Computed values

When the reaction Ag* + Cl* + HCOOH(g) → Ag(HCOO)* + HCl(g) at a top Ag atom (originally bonded to 4 Cl) on (100) surface of AgCl (1.81 nm² cell) is calculated with r²SCAN+rVV10 (remark: not checked against measurements; the whole slab distorted, so it may not be the real surface), the reaction energy of the ligand's uptake is 0.67 eV.

When a pair made of Al replacing Ti and Ga replacing Ti in rutile TiO2 (charge -1, spin 1/2, about C1 symmetry, nucleus: Ti with 6 O at 1.82 to 2.19 Å, 2.19 Å from the atom with the most spin) is calculated with hybrid DFT (HSE06) (remark: this charge is never the stable one), the principal ⁴⁷Ti hyperfine value (smallest in size) is 2.14 MHz, the principal ⁴⁷Ti hyperfine value (middle in size) is 2.44 MHz, the principal ⁴⁷Ti hyperfine value (largest in size) is 2.70 MHz and the core-polarization part of the isotropic ⁴⁷Ti hyperfine coupling is -0.79 MHz.

We ran HSE06 on r²SCAN geometries on an O atom (bonded to 1 Ga and 3 Zn at 1.83 to 2.20 Å) in amorphous Ga-Zn oxide (Ga:Zn = 1:5) (defect-free, quenched sample 3) (remark: such values missed their lab check; a learned potential made the glass) and found that its quadrupole coupling C_Q of ¹⁷O is 5.34 MHz.

We ran hybrid DFT (HSE06) on a pair made of N replacing O and N replacing O in monoclinic ZrO2 (charge +1, spin 1/2, on the O site with 3 Zr at a mean 2.09 Å and the O site with 3 Zr at a mean 2.09 Å, about C1 symmetry, nucleus: N with 1 N at 1.35 Å and 3 Zr at 2.21 to 2.22 Å, part of the defect, 1.35 Å from the atom with the most spin) and found that its principal ¹⁴N hyperfine value (smallest in size) is -9.46 MHz, its principal ¹⁴N hyperfine value (middle in size) is -10.3 MHz, its principal ¹⁴N hyperfine value (largest in size) is 29.3 MHz and its core-polarization part of the isotropic ¹⁴N hyperfine coupling is -12.6 MHz.

When an In atom (bonded to 6 O; 3.59 Å from the defect) at an O vacancy (charge +2; the missing O was bonded to 3 In; nearest metals In at 2.5 Å, In at 2.6 Å, In at 2.9 Å, Ga at 3.1 Å and In at 3.2 Å) in amorphous In-Ga-O with In:Ga = 3:1 is calculated with DFT (r2SCAN) (remark: such values missed their lab check, which had only other elements; a learned potential made the glass; includes a lasting rearrangement of the glass), the quadrupole coupling C_Q of ¹¹⁵In is -138 MHz and the field-gradient asymmetry η is 0.27.

When the O atom (of those within 4 Å) whose 1s level changes most at an O vacancy (charge 0) in amorphous In-Ga-Zn oxide (In:Ga:Zn = 1:3:2) is calculated with HSE06 on r²SCAN geometries (remark: such values missed their lab check; a learned potential made the glass; some sites include a lasting rearrangement of the glass), the size of the quadrupole coupling C_Q of ¹⁷O (mean over 32 sites) is 4.36 MHz, the size of the quadrupole coupling C_Q of ¹⁷O (lowest of 32 sites) is 1.67 MHz, the size of the quadrupole coupling C_Q of ¹⁷O (highest of 32 sites) is 6.33 MHz, the scatter (1σ) of the size of the quadrupole coupling C_Q of ¹⁷O (over 32 sites) is 1.35 MHz, the size of the quadrupole coupling C_Q of ¹⁷O (mean over the 10 sites where it's bonded to 2 Ga and 1 Zn) is 5.13 MHz and the size of the quadrupole coupling C_Q of ¹⁷O (mean over the 5 sites where it's bonded to 1 Ga and 3 Zn) is 3.42 MHz.

We ran DFT (LDA) on ZrO2:(La,V) in the polar Pca2₁ phase, on 9.38% and 9.38% of cation sites respectively (stress-free, one quasi-random Zr26La3V3O64 cell, single domain, axis 1 the long one and 3 along the polarization as counted from fluorite) (remark: not checked against measurements) and found that its elastic constant C11 is 233 GPa, its elastic constant C22 is 308 GPa, its elastic constant C33 is 334 GPa, its elastic constant C23 is 119 GPa, its elastic constant C13 is 88 GPa and its elastic constant C12 is 91 GPa.

We ran PBEsol ΔSCF on r²SCAN+rVV10 geometries on a C atom (in C3H9Si; bonded to 3 H and Si; one of 3 alike) of the adsorbed product of the step SiMe3(NMe2) → SiMe3* + NMe2* on Mo(110), with half a layer of O in threefold hollows (2×1) (coverage 0.89 per nm²) (remark: not checked against measurements; the product may have lower forms; the hole is probably overscreened in this small cell) and found that its core-level C 1s binding-energy shift (relative to C bonded to 3 H and Si in gaseous SiMe3(NMe2), after adding the adsorbate-free surface's work function) is -0.22 eV.